Calculated properties

We ran r2SCAN on Nb2Pd8As (space group Immm) and found that its average Bader volume per Nb atom is 13.1 Å^3, its average Bader volume per Pd atom is 16.7 Å^3 and its average Bader volume per As atom is 13.9 Å^3. We ran r2SCAN on monoclinic Rb7Au4Br (space group Cm) and found that its average Bader volume per Rb atom is 35.0 Å^3, its average Bader volume per Au atom is 59.5 Å^3 and its average Bader volume per Br atom is 51.5 Å^3. When rhombohedral Ho7PtI12 (space group R-3) is calculated with r2SCAN+rVV10, the average Bader volume per Ho atom is 17.7 Å^3, the average Bader volume per Pt atom is 38.0 Å^3 and the average Bader volume per I atom is 45.9 Å^3. We ran r2SCAN+rVV10 on triclinic C6HCl4NO2 (space group P-1) and found that its average Bader volume per C atom is 9.1 Å^3, its average Bader volume per H atom is 6.0 Å^3, its average Bader volume per O atom is 16.8 Å^3, its average Bader volume per N atom is 6.3 Å^3 and its average Bader volume per Cl atom is 28.9 Å^3. We ran r2SCAN+U on rhombohedral MnPdF6 (space group R-3) and found that its average Bader volume per Mn atom is 8.6 Å^3, its average Bader volume per Pd atom is 10.9 Å^3 and its average Bader volume per F atom is 14.3 Å^3. We ran r2SCAN on monoclinic Cs3LaAc2O6 (space group C2/m) and found that its average Bader volume per Cs atom is 32.8 Å^3, its average Bader volume per La atom is 19.7 Å^3, its average Bader volume per Ac atom is 22.8 Å^3 and its average Bader volume per O atom is 17.3 Å^3. We ran r2SCAN+rVV10 on AgSn3Te4 (space group P2/c) and found that its average Bader volume per Ag atom is 21.3 Å^3, its average Bader volume per Sn atom is 24.5 Å^3 and its average Bader volume per Te atom is 35.0 Å^3. When Ca2Ru2Si2C (space group C2/m) is calculated with r2SCAN, the average Bader volume per Ca atom is 13.2 Å^3, the average Bader volume per Ru atom is 20.8 Å^3, the average Bader volume per Si atom is 19.8 Å^3 and the average Bader volume per C atom is 13.8 Å^3. When VCoPt6 (space group P4/mmm) is calculated with r2SCAN, the average Bader volume per V atom is 8.9 Å^3, the average Bader volume per Co atom is 10.0 Å^3 and the average Bader volume per Pt atom is 16.3 Å^3. We ran r2SCAN+rVV10 on C12H12I2N2Zn (space group C2/c) and found that its average Bader volume per N atom is 13.5 Å^3, its average Bader volume per H atom is 6.6 Å^3, its average Bader volume per Zn atom is 13.3 Å^3, its average Bader volume per C atom is 10.2 Å^3 and its average Bader volume per I atom is 53.6 Å^3. We ran r2SCAN on trigonal YAgAu2Al2 (space group P-3m1) and found that its average Bader volume per Y atom is 15.8 Å^3, its average Bader volume per Ag atom is 18.6 Å^3, its average Bader volume per Au atom is 30.8 Å^3 and its average Bader volume per Al atom is 9.1 Å^3. When orthorhombic Bi3IrO7 (space group Cmcm) is calculated with r2SCAN, the average Bader volume per Bi atom is 17.1 Å^3, the average Bader volume per Ir atom is 12.2 Å^3 and the average Bader volume per O atom is 12.9 Å^3. When orthorhombic W3Fe (space group Cmmm) is calculated with r2SCAN, the average Bader volume per W atom is 15.8 Å^3 and the average Bader volume per Fe atom is 12.3 Å^3. We ran r2SCAN on Hf2CP (space group R-3m) and found that its average Bader volume per Hf atom is 12.1 Å^3, its average Bader volume per C atom is 14.9 Å^3 and its average Bader volume per P atom is 21.2 Å^3. When Zn2GaSbO6 (space group R3) is calculated with r2SCAN, the average Bader volume per Zn atom is 9.1 Å^3, the average Bader volume per Ga atom is 7.1 Å^3, the average Bader volume per Sb atom is 8.9 Å^3 and the average Bader volume per O atom is 11.7 Å^3. We ran r2SCAN on cubic RhCuZnGa (space group F-43m) and found that its average Bader volume per Rh atom is 17.3 Å^3, its average Bader volume per Cu atom is 11.9 Å^3, its average Bader volume per Zn atom is 11.2 Å^3 and its average Bader volume per Ga atom is 12.2 Å^3.